First-principles data

Crystal & Symmetry & Case & Method & Remark & Result \\
\hline
CrTaO$_{4}$ (chromium tantalate) & I4$_{1}$md, #109 & - & DFT-HSE06 & - & maximum local spin moment 2.462 μ_B \\
Ni$_{5}$PtSi$_{3}$ & Amm2, #38 & - & AM05 & doubtful: it relaxed to a cell whose proportions differ from the given one's by over 8% & ΔE$_{f}$ -0.63 eV/atom \\
tetragonal hafnium oxide(100) & - & 10.7 Å film & PBE0@PBE & - & ionisation energy 7.29 eV \\
R8 Ge & R-3 & neutral Ge interstitial, 32-atom cell, from the pure elements & DFT-PBEsol & - & E$_{f}$ 2.14 eV \\
zinc-blende cadmium sulfide(110) & - & 18.6 Å film & Stillinger-Weber (force field) & - & surface formation energy 0.92 J/m2 \\
ordered Mg$_{0.5}$Zn$_{0.5}$O & Pmma, #51 & manganese on the zinc site, 1 in 8 & optB88-vdW & - & total magnetic moment per cell 4.969 μ_B; maximum local spin moment 4.346 μ_B \\
ordered Sn$_{0.375}$Si$_{0.125}$Ge$_{0.5}$ & P-43m, #215 & antimony on the tin site, 1 in 12 & DFT-PBE & - & cell parameter a 6.076 angstrom; average distance from the dopant site to its 4 nearest neighbors 2.718 angstrom; atomic volume change ΔΩ/Ω$_{0}$ 0.965 % \\
ordered Hf$_{0.5}$Zr$_{0.5}$S$_{2}$ & P2/m, #10 & isolated sheet, 1 layer & optB88-vdW & - & ionisation energy 6.81 eV \\
EuGe2-type calcium disilicide(11-20) & - & 7.8 Å film & DFT (LDA) & - & WF 4.08 eV \\
YPtCd & I4mm & (110) surface, 10.3 Å film & DFT-PBEsol & - & surface formation energy 0.99 J/m2 \\
ordered Mg$_{0.25}$Cd$_{0.25}$Zn$_{0.5}$O & Pm, #6 & - & DFT-PBEsol & - & cell parameter a 5.356 angstrom; lattice parameter b 3.315 angstrom; lattice constant c 5.798 angstrom; lattice parameter β (conventional cell) 90.64 deg \\
InBP2 & R3m & (11-20) surface, 3.7 Å film & rev-vdW-DF2 & doubtful: it includes the strain energy of another functional's geometry & surface formation energy 0.28 J/m2 \\